DFT results

crystal	space group	case	method	remark	result
tetragonal Ba2Cu3O6	P42212	-	r²SCAN	the magnetic order is undecided	largest atomic moment 0.57 μB; magnetisation 0.07 T; lead of parallel spins over the best other order 0.0 meV per magnetic atom
triclinic CuIn4SbF20 (001) surface	P-1	-	HSE06, as a correction to r2SCAN+rVV10	-	ionisation energy by HSE06 12.45 eV; electron affinity by HSE06 at the most stable face 9.70 eV
triclinic Cu12Hg5CdIn11BS30	P1	-	r2SCANh	-	energy of formation -0.58 eV per atom
Na3Ca3NbO7	R3	-	HSE	-	net moment 0.00 μB per atom
Ga3Si4S3	P-3m1	(0001) surface	r2SCAN+rVV10	-	ionization potential 5.16 eV
Ni3BeSi2	P-3m1	-	GGA-PBEsol	-	net moment 0.00 μB per atom
LaLuSe3	P21/m	(10-1) surface	r2SCAN+rVV10	-	surface energy 0.89 J/m²
hexagonal Ti3V2As3 (10-10) surface	P63/mcm	-	r2SCAN+rVV10	-	surface energy 1.60 J/m²